At the HSE06 level, neutral silicon on the tellurium site (Si_Te) (site 1 of 2) in Y4SiSbTe2 (No. 10) (32-site supercell, all Δμ = 0 relative to the elemental phases) (remark: doubtful: it includes the strain energy of another functional's geometry) shows a formation enthalpy of 1.59 eV. At the HSE06 level, the neutral platinum vacancy (V_Pt) (14-fold site) in Pt3NiAl4 (No. 123) (32-site supercell, all Δμ = 0 relative to the elemental phases) (remark: doubtful: it includes the strain energy of another functional's geometry) shows a formation enthalpy of 1.35 eV. According to HSE06, the neutral copper vacancy (V_Cu) (site 3 of 3) in RuCu3Al6 (No. 156) (30-site supercell, all Δμ = 0 relative to the elemental phases) (remark: doubtful: it includes the strain energy of another functional's geometry) has a formation enthalpy of 1.42 eV. According to PET-MAD-S 1.6 (machine-learned potential), a neutral Sn vacancy in SnGePbSi5 (Cm) (32-atom cell, from the pure elements) has a formation enthalpy of 1.71 eV. According to HSE06, the neutral tin vacancy (V_Sn) (next to 6 As) in Sn2AsTe (No. 164) (36-site supercell, all Δμ = 0 relative to the elemental phases) (remark: doubtful: it includes the strain energy of another functional's geometry) has a formation enthalpy of 0.74 eV. According to r2SCAN, the neutral niobium vacancy (V_Nb) in Ba2NbN3 (No. 15) (24-site supercell, all Δμ = 0 relative to the elemental phases) has a formation enthalpy of 11.86 eV. At the PET-OMAD-S+D3(BJ) (machine-learned potential) level, a neutral Cu interstitial in Hf2Se3Te (Cm) (36-atom cell, from the pure elements) shows a formation enthalpy of 0.37 eV. At the LDA level, a neutral H interstitial in SnGe6Si9 (Pm) (32-atom cell, from the pure elements) (remark: doubtful: it includes the strain energy of another functional's geometry) shows a formation enthalpy of 1.10 eV. According to PBEsol, the neutral magnesium vacancy (V_Mg) in CsMg2Zn2As3 (No. 115) (32-site supercell, all Δμ = 0 relative to the elemental phases) has a formation enthalpy of 2.43 eV. At the PBEsol level, neutral indium on the antimony site (In_Sb) in Ti4InSbN2 (No. 187) (32-site supercell, all Δμ = 0 relative to the elemental phases) shows a formation enthalpy of 0.06 eV. According to optPBE-vdW, a neutral Sr vacancy (9-fold site) in Sr3Cu2Ge3 (Cmcm) (32-atom cell, from the pure elements) (remark: doubtful: it includes the strain energy of another functional's geometry) has a formation enthalpy of 2.57 eV. According to HSE06+D3(BJ), a neutral Te vacancy in Li3HTeO4 (P21/m) (36-atom cell, from the pure elements) (remark: doubtful: it includes the strain energy of another functional's geometry) has a formation enthalpy of 7.74 eV. At the PET-MAD-S 1.6 (machine-learned potential) level, neutral niobium on the titanium site (Nb_Ti) (site 1 of 2) in Nb2Ti3C5 (No. 12) (30-site supercell, all Δμ = 0 relative to the elemental phases) shows a formation enthalpy of 0.73 eV. According to r2SCAN, a neutral Ir vacancy (site 1 of 5) in Hf3TiIr12 (P4/mmm) (32-atom cell, from the pure elements) (remark: doubtful) has a formation enthalpy of 2.98 eV. According to rVV10, the neutral sulfur vacancy (Vac_S) (site 2 of 4) in Hf3VS8 (No. 10) (24-site supercell, all Δμ = 0 relative to the elemental phases) has a formation enthalpy of 3.88 eV. According to r²SCAN+rVV10, the neutral tellurium vacancy (V_Te) (site 4 of 4) in TaMo2Se2Te4 (No. 156) (36-site supercell, all Δμ = 0 relative to the elemental phases) has a formation enthalpy of 2.76 eV. At the PBEsol level, the neutral iron vacancy (V_Fe) (site 2 of 3) in Fe5Co6Si (No. 71) (24-site supercell, all Δμ = 0 relative to the elemental phases) shows a formation enthalpy of 1.52 eV. According to r2SCAN, neutral platinum on the selenium site (Pt_Se) (site 2 of 3) in Pt3TeS2Se3 (No. 156) (36-site supercell, all Δμ = 0 relative to the elemental phases) (remark: doubtful: it includes the strain energy of another functional's geometry) has a formation enthalpy of 1.01 eV. At the r2SCAN level, the neutral calcium vacancy (V_Ca) (next to 12 Ca) in Ca3La5 (No. 123) (supercell of 32 atoms, under lanthanum-rich conditions) shows a formation enthalpy of 1.26 eV. According to PBEsol, the neutral tantalum vacancy (V_Ta) (site 2 of 2) in Ta4InC2P (No. 187) (32-site supercell, all Δμ = 0 relative to the elemental phases) has a formation enthalpy of 2.68 eV. According to r²SCAN+rVV10, a neutral I vacancy in H6CdI2C2N2O2 (P-1) (30-atom cell, from the pure elements) (remark: doubtful: it includes the strain energy of another functional's geometry) has a formation enthalpy of 3.17 eV. According to PET-MAD-S 1.6 (machine-learned potential), neutral gallium on the nitrogen site (Ga_N) (next to 1 Ga) in Ca2InGaN2 (No. 99) (24-site supercell, all Δμ = 0 relative to the elemental phases) has a formation enthalpy of 3.97 eV. At the HSE06 level, the neutral bismuth vacancy (V_Bi) (site 1 of 2) in KBi2SbO6 (No. 146) (40-site supercell, all Δμ = 0 relative to the elemental phases) (remark: doubtful: it includes the strain energy of another functional's geometry) shows a formation enthalpy of 4.77 eV. According to rev-vdW-DF2, a neutral Pt vacancy (site 3 of 3) in Sr2Pt4AlSi3 (P-4m2) (30-atom cell, from the pure elements) (remark: doubtful: it includes the strain energy of another functional's geometry) has a formation enthalpy of 2.75 eV. At the PBEsol level, a neutral C vacancy (site 5 of 7) in Hf3TaNb3C7 (Cm) (42-atom cell, from the pure elements) shows a formation enthalpy of 0.53 eV. According to rev-vdW-DF2, the neutral titanium vacancy (V_Ti) in Ti2Pt9Ge (No. 123) (24-site supercell, all Δμ = 0 relative to the elemental phases) (remark: doubtful: it includes the strain energy of another functional's geometry) has a formation enthalpy of 3.59 eV. According to HSE06, the neutral copper vacancy (Vac_Cu) (next to 4 Al, 2 Cu and 2 V) in VCu5Al2 (No. 47) (32-site supercell, all Δμ = 0 relative to the elemental phases) (remark: doubtful: it includes the strain energy of another functional's geometry) has a formation enthalpy of 0.87 eV. According to r²SCAN+SOC, the neutral copper vacancy (V_Cu) (site 1 of 5) in ScZrCu10 (No. 47) (24-site supercell, all Δμ = 0 relative to the elemental phases) (remark: doubtful: it includes the strain energy of another functional's geometry) has a formation enthalpy of 1.08 eV. At the PBEsol level, the neutral indium vacancy (V_In) (site 2 of 2) in InGaAl2N4 (No. 156) (48-site supercell, all Δμ = 0 relative to the elemental phases) shows a formation enthalpy of 5.64 eV. According to LDA, the neutral mercury vacancy (V_Hg) (site 1 of 5) in MgHg5SeTe5 (No. 1) (36-site supercell, all Δμ = 0 relative to the elemental phases) (remark: doubtful: it includes the strain energy of another functional's geometry) has a formation enthalpy of 1.92 eV. At the SevenNet-l3i5 (machine-learned potential) level, the neutral sulfur vacancy (V_S) (site 1 of 2) in Y8GeP3S4 (No. 166) (32-site supercell, all Δμ = 0 relative to the elemental phases) shows a formation enthalpy of 4.35 eV. At the HSE06 level, the neutral tellurium vacancy (V_Te) (site 5 of 6) in Mg3Cd2HgTe6 (No. 8) (36-site supercell, all Δμ = 0 relative to the elemental phases) (remark: doubtful: it includes the strain energy of another functional's geometry) shows a formation enthalpy of 2.51 eV.